DFT results

At the r²SCAN+U level, Mn1 O24 P6 Sb3 (P1) shows a magnetic moment at the Mn site of 3.37 μ_B. According to r²SCAN+rVV10, BaCoZnP (P4/nmm) has a magnetic moment at the Co site of 0.54 μ_B. According to DFT (r2SCAN), Ba12Pd6In (Im-3) has a magnetic moment at the Ba site of 0.04 μ_B and a magnetic moment at the In site of 0.22 μ_B. At the r²SCAN+U level, MnInAlF6 (P312) shows a magnetic moment at the Mn site of 4.28 μ_B. According to r²SCAN+rVV10, TlSrPuCl6 (P-31c) has a magnetic moment at the Pu site of 4.71 μ_B. According to r²SCAN+rVV10, Hg1 Pu1 Rb1 Se3 (Cmcm) has a magnetic moment at the Pu site of 4.87 μ_B. According to r²SCAN+rVV10, Ba2 Mn1 Sb1 Se5 (Cmc21) has a magnetic moment at the Mn site of 3.89 μ_B. According to r²SCAN+rVV10, Li1 Np1 Pb2 Te4 (P2/m) has a magnetic moment at the Np site of 3.83 μ_B. According to DFT (r2SCAN), Fe4 Pt1 V1 (F-43m) has a magnetic moment at the V site of -2.28 μ_B, a magnetic moment at the Fe site of 2.71 μ_B and a magnetic moment at the Pt site of 0.30 μ_B. According to DFT (r2SCAN), Co1 Cu1 Pd3 (C2/m) has a magnetic moment at the Co site of 2.29 μ_B. According to DFT (r2SCAN), HfZrMn4 (R3m) has a magnetic moment at the Hf site of -0.49 μ_B and a magnetic moment at the Zr site of -0.58 μ_B. According to r²SCAN+U, Fe1 Mo2 O8 Pb1 (C2/m) has a magnetic moment at the Fe site of 3.48 μ_B. At the DFT (r2SCAN) level, uranium oxysulfide (P4/nmm) shows a magnetic moment at the U site of 1.73 μ_B and a magnetic moment at the S site of -0.06 μ_B. Experimentally, UOS (P4/nmm) has an ordered moment of 2 μB (PbFCl type, for U). At the DFT (r2SCAN) level, In3 Sc2 (P4/m) shows a magnetic moment at the Sc site of 0.11 μ_B. According to DFT (r2SCAN), Am1 N2 Y1 (R-3m) has a magnetic moment at the Y site of 0.05 μ_B, a magnetic moment at the Am site of 5.53 μ_B and a magnetic moment at the N site of -0.21 μ_B. At the DFT (r2SCAN) level, Cl2 Cu3 F6 Ru1 (C2/m) shows a magnetic moment at the Ru site of 0.91 μ_B and a magnetic moment at the Cl site of 0.05 μ_B.